## rubidium lithium lead oxide RbLiPbO2 [C2/m]
r2SCAN+rVV10 shifted to the HSE06 gap results
refractive index at long wavelengths: 1.96
electronic permittivity: 3.83
refractive index at 589 nm: 2.04
birefringence at long wavelengths: 0.121
birefringence at 589 nm: 0.139
Abbe number: 15

## niobium chromium boride NbCrB3 [Cmcm]
DFT (r2SCAN) results
net magnetic moment: 0.0 μB/atom

## RhPd6Pt5 intermetallic [Immm]
DFT (r2SCAN) results
formation energy: 0.0 eV/atom

## anti-B-sesquioxide-type Mg3N2 [C2/m]
DFT (r2SCAN) results
shear modulus: 76.9 GPa
Young's modulus: 191 GPa
Poisson ratio: 0.24
density: 2.91 g/cm³
hydrostatic bulk modulus: 121 GPa
universal anisotropy index: 1.4
expt.: Mg3N2 (Ia-3): density = 2.712 g/cm³ (298 K)

## sodium nickel palladium oxide Na4NiPd3O8 [C2/m]
r2SCAN+U shifted to the HSE06 gap results
refractive index at long wavelengths: 2.48
electronic permittivity: 6.13
refractive index at 589 nm: 2.67
birefringence at long wavelengths: 0.532
birefringence at 589 nm: 0.871
onset of direct absorption at 1 per μm: 1.83 eV

## Ho3NSe3 [C2/c]
r2SCAN shifted to the HSE06 gap results
refractive index at 589 nm (along b): 2.70
refractive index at 589 nm (at 49° from a): 2.75
refractive index at 589 nm (at 26° from c): 2.78

## V2FeNi [P4/mmm]
DFT (r2SCAN) results
wavelength (dip in reflectance): 390 nm
reflectance (dip in reflectance): 50 %

## thallium samarium selenide TlSmSe2 [R-3m]
r2SCAN+rVV10 results
mean Bader charge (Tl): 0.57 e
mean Bader charge (Sm): 1.86 e
mean Bader charge (Se): -1.21 e

## NbNiSn intermetallic [F-43m]
DFT (r2SCAN) results
permittivity at 633 nm (ε1): 36
permittivity at 633 nm (ε2): 13

## tantalum manganese boride Ta2MnB2 [Immm]
DFT (r2SCAN) results
interband ε2 (0.5 eV): 66
interband ε2 (0.75 eV): 49
interband ε2 (1 eV): 39
interband ε2 (1.25 eV): 31
interband ε2 (1.5 eV): 31
interband ε2 (2 eV): 21

## TiV4Al intermetallic [Cmmm]
DFT (r2SCAN) results
remark: With all its spins parallel, the crystal lies 29 meV per spin above this order in r2SCAN, which is far less than in the model. So its spins don't follow the model, and none of these values can be relied on
Curie Weiss temperature: -671 K

## sodium copper platinum oxide Na2CuPt2O6 [C2/m]
DFT (r2SCAN) results
sizes of spin moments (with spin-orbit coupling, Cu): 0.66 μB

## Cs3Re2OF10 [I4/mmm]
DFT (r2SCAN) results
volume: 21 Å³/atom

## CaPaNb2O8 [I-4]
DFT (r2SCAN) results
mean Bader basin volume (Ca): 11.2 Å³
mean Bader basin volume (Pa): 16.1 Å³
mean Bader basin volume (Nb): 9.9 Å³
mean Bader basin volume (O): 13.4 Å³

## barium strontium plutonium oxide Ba3Sr3PuO8 [R-3m]
DFT (r2SCAN) results
mean electron effective mass: 2.70 m_e

## molybdenum chromium phosphide MoCrP [Pnma]
DFT (r2SCAN) results
electrons per atom (filled shells, Mo 4d): 5.4
band centre from the Fermi level (filled shells, Mo 4d): -3.16 eV
electrons per atom (filled shells, Cr 3d): 5.2
band centre from the Fermi level (filled shells, Cr 3d): -2.49 eV
electrons per atom (filled shells, P 3p): 3.5
band centre from the Fermi level (filled shells, P 3p): -5.64 eV